Simulation summary

Calculations on Sc2Ga2InN5 [Immm, no. 71] with r²SCAN+D3(BJ) (remark: doubtful: the cell and its end members may not have kept one structure) yield an E_mix (ref. Sc4InN5 and Ga4InN5, both Immm) of 40.18 meV/atom.

With vdW-DF2, we obtain for Sc3GaInN5 [Imm2] (remark: doubtful: the cell and its end members may not have kept one structure) an E_mix (ref. Sc4InN5 and Ga4InN5, both Immm) of 18.13 meV/atom.